DFT results

Within r2SCAN-L, CdYPd5AsP [P4mm] (remark: doubtful: it includes the strain energy of another functional's geometry) is found to have an E_f of -0.68 eV atom⁻¹. Ag8Ge [I4/mmm, No. 139] was studied in optB88-vdW, where its E_f equals 0.05 eV atom⁻¹.